First-principles data

1. Sr3Ca3SnSi2 (space group P-62c): GAM calculated bandgap energy 0.00 eV
2. MoZrPdSe6 (space group Cm, no. 8), 2D sheet, 2L: HSEsol calculated bandgap energy 0.00 eV
3. AuURbTe3 (110) surface (space group Cmcm, no. 63), slab thickness = 4.2 Å: PBEsol calculated bandgap energy 0.25 eV
4. CaScTaIr2 (space group I-4m2): HSE12s calculated bandgap energy 0.00 eV
5. CdSb2 (0001) surface (space group P-3m1, no. 164), slab thickness = 11.0 Å: HSE06 calculated bandgap energy 0.00 eV
6. HfCo6Zn5, (010) film, about 12 Å thick ({110} on the underlying cubic axes): N12 calculated bandgap energy 0.00 eV
7. Ga2Rh2Ge (space group C2/m, no. 12): PBEsol calculated bandgap energy 0.00 eV
8. ZnCu5Sc6 (010) surface (space group Cmmm, no. 65), slab thickness = 20.5 Å: SG4 calculated bandgap energy 0.00 eV